Computed values

- TaPdAu4 in C2/m: r2SCAN Fermi-level DOS projected onto Ta 5d orbitals (per eV per Ta atom) 1.34, Fermi-level DOS projected onto Pd 4d orbitals (per eV per Pd atom) 0.48, Fermi-level DOS projected onto Au 5d orbitals (per eV per Au atom) 0.12
- ordered Ga0.375Al0.625 in Cmmm, No. 65: r2SCAN Fermi-level DOS projected onto Ga 4s orbitals (per eV per Ga atom) 0.12, Fermi-level DOS projected onto Ga 4p orbitals (per eV per Ga atom) 0.22, Fermi-level DOS projected onto Al 3p orbitals (per eV per Al atom) 0.22
- Ba4Ag2In in R-3m, No. 166: r2SCAN Fermi-level DOS projected onto Ba 5d orbitals (per eV per Ba atom) 0.58, Fermi-level DOS projected onto Ag 4d orbitals (per eV per Ag atom) 0.028, Fermi-level DOS projected onto In 5s orbitals (per eV per In atom) 0.019, Fermi-level DOS projected onto In 5p orbitals (per eV per In atom) 1.32
- Mn2FeO5 in Cmcm: r2SCAN+U Fermi-level DOS projected onto Mn 3d orbitals (per eV per Mn atom) 0.22, Fermi-level DOS projected onto Fe 3d orbitals (per eV per Fe atom) 0.10, Fermi-level DOS projected onto O 2p orbitals (per eV per O atom) 0.081